Calculated properties

gas-phase electron-impact dissociative ionization Ir(NH2) + e⁻ → NH2⁺ + Ir + 2e⁻
functional: B2GP-PLYP-D3(BJ)//ωB97X-D3(BJ)
remark: not checked against measurements
thermochemical threshold energy at 0 K: 14.19 eV

gas-phase dissociative electron attachment e⁻ + Zr(NH2)(NMe2) → Zr(NH2)⁻ + NMe2
functional: PBE0-D3(BJ)//ωB97X-D3(BJ)
remark: not checked against measurements; a ground state's spin is unsure
thermochemical threshold energy at 0 K: 3.25 eV

gas-phase dissociative ionization e⁻ + tBu-amd → CH3C(N)NC(CH3)3⁺ (rearranged) + tBu + 2 e⁻, parent molecule: the neutral radical of the N,N'-di-tert-butylacetamidinato ligand
functional: PBE0-D3(BJ)//ωB97X-D3(BJ)
remark: not checked against measurements
thermochemical threshold energy at 0 K: 8.44 eV

O-loss channel forming CF⁻ in DEA to gaseous FCO
functional: ωB97M-V//ωB97X-D3(BJ)
remark: not checked against measurements
thermochemical threshold energy at 0 K: 6.40 eV